[r2SCAN+rVV10//rev-vdW-DF2] CHCCHC* → CHCCH* + C* on Rh(100) (remark: the same calculation in rev-vdW-DF2 missed its lab check): intrinsic activation energy of the surface step, from the adsorbed reactant = 0.79 eV
[rev-vdW-DF2] H2O* → OH* + H* on Ir(111) already carrying 2.9 × 10¹⁴ PF3/cm², supercell area of 1.03 nm² (remark: this method missed its lab check on clean surfaces' barriers): intrinsic activation energy of the surface step, from the adsorbed reactant = 0.83 eV, Ea of the reverse step, with the products adsorbed apart as the reference = 0.54 eV, transition-state energy relative to that on the clean surface, both referenced to the gas phase = 0.02 eV
[r2SCAN+rVV10//rev-vdW-DF2] reaction Ir(CH2CHCH2)(CH2CCH2)* → Ir(CH2CHCH2)* + CH2CCH2* on Si-terminated IrSi(011) (axes b < a < c) precovered with 15.3 Si per nm², supercell area of 1.57 nm² (remark: the same calculation in rev-vdW-DF2 missed its lab check on clean surfaces' barriers; the surface itself rearranges; the saddle has no imaginary mode on a rigid slab; the layer is metastable; the saddle is mainly another motion than the bond's breaking): intrinsic activation energy of the surface step, from the adsorbed reactant = 1.31 eV
[optB88-vdW//rev-vdW-DF2] the reaction SiHCl3* → SiHCl2* + Cl* on Co/Si-terminated CoSi(100) precovered with 4.3 PF3 per nm², 1.17 nm² cell (remark: the same calculation in rev-vdW-DF2 missed its lab check on clean surfaces' barriers; an adsorbed state may be short-lived; the saddle has no imaginary mode on a rigid slab; an earlier saddle may be higher): intrinsic activation energy of the surface step, from the adsorbed reactant = 1.38 eV
[rev-vdW-DF2] reaction Zr(CH3NCH2)* → Zr* + CH3NCH2* on Al-terminated D023-ZrAl3(110) (remark: this method missed its lab check): intrinsic activation energy of the surface step, from the adsorbed reactant = 1.23 eV
[RPBE//rev-vdW-DF2] the reaction (CH3)2NNH2* → CH3N(CH2)NH2* + H* on Mo(110) precovered with 10.7 O per nm², 1.12 nm² cell (remark: the layer rearranges into a higher form than its reference, and a lower one may exist; the layer has a lower arrangement that the search missed; the barrier may be too high, as the path starts above the reactants' lowest state): intrinsic activation energy of the surface step, from the adsorbed reactant = 1.94 eV
[rev-vdW-DF2] *CHOH → *HCO + *H on the Al/Ru-terminated RuAl(110) facet (remark: this method missed its lab check; further bonds break past the saddle): intrinsic activation energy of the surface step, from the adsorbed reactant = 0.69 eV
[RPBE//rev-vdW-DF2] SiH3N(CH3)2* dissociation to N(CH3)2* and SiH3* on the Si-terminated Mo3Si(110) surface at a precoverage of 8.9 Cl nm⁻², supercell area of 1.35 nm² (remark: the surface itself rearranges; the layer rearranges into a higher form than its reference, and a lower one may exist; the reactant is unbound in this method, so this means little): intrinsic activation energy of the surface step, from the adsorbed reactant = 4.42 eV
[rev-vdW-DF2] *CHCHN → *C2H2 + *N on the Co/Si-terminated CoSi2(110) facet (remark: this method missed its lab check): intrinsic activation energy of the surface step, from the adsorbed reactant = 1.45 eV
[optB88-vdW//rev-vdW-DF2] HCOOH(ads) → CHOH(ads) + O(ads) on acetylacetonate-covered Ru(10-15) (1.8 ligands/nm²), 1.69 nm² cell, acac: acetylacetonate (remark: the same calculation in rev-vdW-DF2 missed its lab check on clean surfaces' barriers; the barrier may be far too high, as the path may not begin at the reactant's lowest pose; the barrier may be too low, as DFT didn't follow the whole path): intrinsic activation energy of the surface step, from the adsorbed reactant = 0.81 eV, Ea of the reverse step, with the products adsorbed apart as the reference = 1.43 eV
[r2SCAN+rVV10//rev-vdW-DF2] reaction Al(N(CH3)2)(iPr-amd)* → Al(iPr-amd)* + N(CH3)2* on Al-terminated NiAl(100), iPr-amd: N,N'-diisopropylacetamidinate (remark: the same calculation in rev-vdW-DF2 missed its lab check): intrinsic activation energy of the surface step, from the adsorbed reactant = 0.98 eV
[rev-vdW-DF2] the reaction TiF4* → TiF3* + F* on Al-terminated γ-TiAl(110) precovered with 8.8 CH3 per nm², 1.37 nm² cell (remark: this method missed its lab check on clean surfaces' barriers; the surface itself rearranges; the layer rearranges into a higher form than its reference, and a lower one may exist; the layer has a lower arrangement that the search missed; the barrier may be too high, as the path starts above the reactants' lowest state; the search may have missed a lower arrangement of the layer; may include a further rebuilding of the surface; the layer is metastable): intrinsic activation energy of the surface step, from the adsorbed reactant = 1.46 eV